DFT results

1. Br3ClMgZn (#2): LDA energy of mixing from MgZnCl4 and MgZnBr4 in the C2/m structure 10.78 meV/atom